First-principles data

hybrid DFT (HSE06) gives monoclinic Mg8O2AsS5 in Cc, No. 9 (middle pair) a minimum distance between the two arsenic atoms of 5.349 Å.